HSE06-D3(BJ)//r2SCAN+rVV10 run on a-MoO3 surface (4.1 OH nm⁻²) representing the native oxide of molybdenum, reaction O-H* + Hf(NMe2)4 → O-Hf(NMe2)3* + HNMe2 (Hf(NMe2)4 = tetrakis(dimethylamido)hafnium) at a full inhibitor layer of bis(dimethylamino)dimethylsilane (bound by SiMe2(NMe2)2 + H* → SiC4H12N* + C2H7N; 2.0 per nm²), less one molecule per cell,, 1.46 nm² of surface per supercell (remark: not checked against measurements; its electronic state is in doubt; one patch of a glass that a learned potential made) finished: adsorbed-product state energy with respect to the isolated reactants = -3.05 eV, reaction energy including product desorption, relative to the separated reactants = -1.91 eV
transition-state theory on ωB97M-V//r2SCAN+rVV10 run on a-HfO2 with a surface OH coverage of 6.7 per nm², HfCl4 adsorbed on a full inhibitor layer of butylamine (bound by BuNH2 + OH* → C4H10N* + H2O; 4.2 per nm²), 1.19 nm² of surface per supercell (remark: not checked against measurements; it binds more strongly between the inhibitors; one patch of a glass that a learned potential made; rates may be too high at low temperature; with estimated vibrations) finished: Arrhenius activation energy for molecular desorption (250 °C) = 0.97 eV, lg(k_des/s⁻¹), molecular desorption, T = 150 °C = 6.6, lg(k_des/s⁻¹), molecular desorption, T = 250 °C = 8.9, lg(k_des/s⁻¹), molecular desorption, T = 350 °C = 10.3
transition-state theory on HSE06-D3(BJ)//r2SCAN+rVV10 run on methylated amorphous SiO2 (a model of SiOCH), with 2.8 Si-CH3 and 1.4 OH per nm², carrying the product of O-H* + CoCp2 → O-Co(C5H5)* + CpH, H2 adsorbed, 1.45 nm² supercell, gas pressure 10 Pa (remark: not checked against measurements; one patch of a glass that a learned potential made; the precursor's own reaction is doubtful; the slab may have a lower form) finished: log10 of the equilibrium fractional coverage by the intact molecule at 250 °C, ignoring reactions = -13.4
HSE06-D3(BJ)//r2SCAN+rVV10 run on a-Al2O3 with a surface OH coverage of 7.2 per nm², reaction O-[C3H9Si]* + InMe3 → O-InMe2* + [C3H9Si]Me (InMe3 = trimethylindium) at a full inhibitor layer of (dimethylamino)trimethylsilane (bound by SiMe3(NMe2) + H* → SiC3H9* + C2H7N; 2.7 per nm²), less one molecule per cell,, 1.11 nm² of surface per supercell (remark: not checked against measurements; its electronic state is in doubt; one patch of a glass that a learned potential made; the slab has a lower form) finished: ETS − E(separated reactants) = 2.35 eV, activation energy Ea referenced to the adsorbed state = 3.70 eV
transition-state theory on optB88-vdW//r2SCAN+rVV10 run on Ru (0001), bare, RuO4 adsorbed on a full inhibitor layer of octylphosphonic acid (bound by OctPO3H2 → PC8H18O3* + ½ H2; 5.7 per nm²), 1.57 nm² supercell, gas pressure 10 Pa (remark: not checked against measurements; with estimated vibrations) finished: log10 of the equilibrium fractional coverage by the intact molecule at 250 °C, ignoring reactions = -3.0
r2SCAN+rVV10 run on amorphous WO3 with 4.1 OH per nm² (a model of tungsten's native oxide), carrying the product of O-H* + Ru(EtCp)(dmpd) → O-Ru(EtCp)* + Hdmpd, H2 adsorbed, 1.46 nm² of surface per supercell (remark: not checked against measurements; one patch of a glass that a learned potential made; the precursor's own reaction is doubtful) finished: molecular adsorption energy (negative if bound) = -0.47 eV
r2SCAN+rVV10 run on bare TiN(100), reaction Mo(CO)6 → MoC6O6* (in which its C bonds to the surface's N), 1.16 nm² cell finished: d(C–N) of the new bond in the product = 1.39 Å
transition-state theory on optB88-vdW//r2SCAN+rVV10 run on Cu (111), bare, reaction C8H20NSi* → CH2* + C7H18NSi* at a full inhibitor layer of butyl(dimethylamino)dimethylsilane (bound by SiMe2(nBu)(NMe2) → SiC8H20N* + ½ H2; 1.3 per nm²), 1.48 nm² of surface per supercell (remark: r2SCAN+rVV10 missed its lab check on layers' densities and losses; an unconfirmed saddle; faster ways of decomposing weren't searched; other bonds change too; the product can fall back, so it assumes a further step that takes 1 s; the products may lie far above their lowest places; the saddle may be that of another motion; with estimated vibrations) finished: log10 of the net turnover frequency in s⁻¹ at 150 °C, neglecting competing reactions = -14.4, log10 of the net turnover frequency in s⁻¹ at 250 °C, neglecting competing reactions = -11.7, log10 of the net turnover frequency in s⁻¹ at 350 °C, neglecting competing reactions = -9.8, log10 of the net turnover frequency in s⁻¹ at 450 °C, neglecting competing reactions = -8.4
HSE06-D3(BJ)//r2SCAN+rVV10 run on non-crystalline Si3N4 with areal densities of 4.3 F and 4.3 NH per square nanometre, reaction N-H* + Hf(MeCp)2Me(OMe) → N-Hf(MeCp)2Me* + MeOH (Hf(MeCp)2Me(OMe) = methoxo(methyl)bis(methylcyclopentadienyl)hafnium), 1.16 nm² of surface per supercell (remark: r2SCAN+rVV10 missed its lab check on barriers; its edge-sharing tetrahedra may be unusually reactive; one patch of a glass that a learned potential made; the slab has a lower form) finished: activation energy Ea referenced to the adsorbed state = 1.19 eV, ETS − E(separated reactants) = 0.01 eV
transition-state theory on r2SCAN+rVV10 run on W (110), bare, reaction Ta(NMe2)5 → Ta(NMe2)4* + NMe2* (Ta(NMe2)5 = pentakis(dimethylamido)tantalum) at a full inhibitor layer of aniline (bound by aniline → C6H6N* + ½ H2; 2.7 per nm²), less one molecule per cell,, 1.48 nm² supercell, gas pressure 10 Pa (remark: not checked against measurements; a product has no bond to the surface, and might desorb; the product can fall back, so it assumes a further step that takes 1 s; with estimated vibrations) finished: log10 of the net turnover frequency in s⁻¹ at 150 °C, neglecting competing reactions = -15.8, log10 of the net turnover frequency in s⁻¹ at 250 °C, neglecting competing reactions = -16.2, log10 of the net turnover frequency in s⁻¹ at 350 °C, neglecting competing reactions = -16.5
transition-state theory on optB88-vdW//r2SCAN+rVV10 run on clean distorted cubic-phase TaN(100), MoCl5 adsorbed on a full inhibitor layer of butylphosphonic acid (bound by BuPO3H2 → PC4H10O3* + ½ H2; 5.2 per nm²), less one molecule per cell,, 1.54 nm² of surface per supercell (remark: not checked against measurements; each molecule is taken to wait as the bound ion; its electronic state is in doubt; the adsorbed precursor is ionized, so this holds only at about one per cell; the ideal slab's distortion is peculiar to this cell; the reference layer relaxed to a lower form; with estimated vibrations) finished: Arrhenius activation energy for molecular desorption (400 °C) = 2.14 eV, lg(k_des/s⁻¹), molecular desorption, T = 250 °C = -3.8, lg(k_des/s⁻¹), molecular desorption, T = 400 °C = 0.9, lg(k_des/s⁻¹), molecular desorption, T = 550 °C = 3.8
transition-state theory on rev-vdW-DF2//r2SCAN+rVV10 run on bare NiAl(110), reaction Ru(EtCp)2 → C14H17Ru* + H* (by C-H scission; Ru(EtCp)2 = bis(ethylcyclopentadienyl)ruthenium) at a full inhibitor layer of aniline (bound by aniline → C6H6N* + ½ H2; 4.3 per nm²), less one molecule per cell,, 0.92 nm² cell, gas at 10 Pa (remark: not checked against measurements; with estimated vibrations) finished: log10 kr (reverse reaction, kr in s⁻¹) at 250 °C = 1.5, log10 of the probability of reaction per gas-surface collision at 250 °C = -15.7